DFT results

formula  space group  system  functional  remark  result
Ru3Al2Si  P2/m, #10  -  r2SCAN  -  N(E) within ~0.4 eV of E_F 0.532 states/eV per atom
Sn5TeSe5  P-1, #2  neutral antisite Se on the Sn sublattice (site 1 of 3), supercell size: 33 atoms  r2SCAN  -  N(E) within ~0.4 eV of E_F 0.376 states/eV per atom
V5Al4  I4/mmm, #139  substitutional Nb impurity at the vanadium site (next to 6 Al and 6 V), 1/15 substitution  r2SCAN  -  N(E) within ~0.4 eV of E_F 0.608 states/eV per atom
BaPdN  P42/mmc, #131  substitutional O impurity at the N site, 1/8 substitution  rev-vdW-DF2  -  N(E) within ~0.4 eV of E_F 0.479 states/eV per atom
GeSbTe3  -  sheet  r2SCAN  -  N(E) within ~0.4 eV of E_F 0.468 states/eV per atom
PtAg3  Pm-3m  Ga substituting for Ag, 1 in 24  r2SCAN+SOC  -  N(E) within ~0.4 eV of E_F 0.263 states/eV per atom
MgYCu4  F-43m, #216  -  rMS-RPBEl  -  N(E) within ~0.4 eV of E_F 0.446 states/eV per atom
Nb8N  P42/mnm, #136  substitutional F impurity at the N site, 1/4 substitution  r2SCAN+SOC  -  N(E) within ~0.4 eV of E_F 0.831 states/eV per atom
Ba4CaNb3O12  Im-3m, #229  substitutional Ta impurity at the Nb site, 1/6 substitution  r2SCAN  -  N(E) within ~0.4 eV of E_F 0.268 states/eV per atom
BaCaZn  P4/nmm  Ag substituting for Zn, 1 in 8  vdW-DF2  -  N(E) within ~0.4 eV of E_F 1.049 states/eV per atom
RhAl3  P42/mnm, #136  neutral Rh vacancy, supercell size: 32 atoms  LDA  -  N(E) within ~0.4 eV of E_F 0.244 states/eV per atom
Y2CuSe  R-3m  Zr substituting for Y, 1 in 14  r2SCAN+SOC  -  N(E) within ~0.4 eV of E_F 0.665 states/eV per atom
SrMgRh4  F-43m, #216  -  r2SCAN  -  N(E) within ~0.4 eV of E_F 1.002 states/eV per atom
ZrIrIn5  P4/mmm, #123  substitutional Y impurity at the Zr site, 1/4 substitution  r2SCAN  -  N(E) within ~0.4 eV of E_F 0.378 states/eV per atom
BaSrPtGe  R3m  Ga substituting for Ge, 1 in 7  r2SCAN  -  N(E) within ~0.4 eV of E_F 0.724 states/eV per atom
La6GeBi2Te3  C2/m, #12  -  optPBE-vdW  -  N(E) within ~0.4 eV of E_F 0.431 states/eV per atom
PtPd4Cu3  Pmma, #51  neutral antisite Cu on the Pt sublattice, supercell size: 32 atoms  HSEsol  -  N(E) within ~0.4 eV of E_F 0.426 states/eV per atom
MoMnFeAl  P4mm, #99  substitutional vanadium impurity at the Mn site, 1/8 substitution  HSE06  -  N(E) within ~0.4 eV of E_F 0.188 states/eV per atom
ZrIrSn  P-62c, #190  substitutional Au impurity at the Ir site (10-fold site), 1/12 substitution  PBEsol  -  N(E) within ~0.4 eV of E_F 0.352 states/eV per atom
Ca5MgGa2  Fmmm  neutral Mg vacancy, 32-atom cell  r2SCAN+rVV10+SOC  -  N(E) within ~0.4 eV of E_F 0.820 states/eV per atom
Li2Tl  Cmcm, #63  substitutional In impurity at the Tl site, 1/12 substitution  WC  -  N(E) within ~0.4 eV of E_F 0.290 states/eV per atom
Ti8CO4  P-4m2, #115  neutral interstitial Ti, supercell size: 26 atoms  HSE06  -  N(E) within ~0.4 eV of E_F 0.377 states/eV per atom
La3MnFeSb3O14  R-3m, #166  -  PBEsol  -  N(E) within ~0.4 eV of E_F 0.254 states/eV per atom; spin polarisation near the Fermi level -25.93 %; maximum spin magnetic moment on a single atom 4.386 μB; mixing energy relative to La3Mn2Sb3O14 and La3Fe2Sb3O14 in the R-3m structure 12.48 meV/atom
NbMoCr2C2  P4mm, #99  -  r2SCAN  -  N(E) within ~0.4 eV of E_F 0.629 states/eV per atom
Ti4TaV3C4  R3m, #160  substitutional Mg impurity at the Ti site (site 2 of 2), 1/8 substitution  r2SCAN+SOC  -  N(E) within ~0.4 eV of E_F 0.688 states/eV per atom
C15 YbCo2  -  -  PBEsol+SOC  4f moments left out  N(E) within ~0.4 eV of E_F 1.230 states/eV per atom; maximum spin magnetic moment on a single atom 1.325 μB; magnitude of the largest atomic orbital magnetic moment 0.107 μB
MnGa3  P42/mnm, #136  neutral Ga vacancy (8-fold site), supercell size: 32 atoms  PBEsol  -  N(E) within ~0.4 eV of E_F 0.431 states/eV per atom; spin polarisation near the Fermi level -4.14 %; cell spin magnetic moment 3.395 μB; maximum spin magnetic moment on a single atom 1.004 μB
MoFePt14  P4/mmm, #123  -  HISS  -  N(E) within ~0.4 eV of E_F 0.488 states/eV per atom; spin polarisation near the Fermi level -25.97 %; maximum spin magnetic moment on a single atom 3.877 μB
Pd12InSb3  P4/mmm, #123  substitutional Si impurity at the Sb site (site 1 of 2), 1/6 substitution  PBEsol  -  N(E) within ~0.4 eV of E_F 0.397 states/eV per atom
RbMnVBr6  P312  neutral H interstitial, 27-atom cell  LDA  -  N(E) within ~0.4 eV of E_F 0.435 states/eV per atom; spin polarisation near the Fermi level 99.98 %; cell spin magnetic moment 22 μB; maximum spin magnetic moment on a single atom 4.549 μB
Nb2V2C3  R3m, #160  substitutional N impurity at the C site (site 1 of 3), 1/12 substitution  optB88-vdW  -  N(E) within ~0.4 eV of E_F 0.583 states/eV per atom
Y2IrNiB2N2  P-4m2, #115  -  TASK  -  N(E) within ~0.4 eV of E_F 0.271 states/eV per atom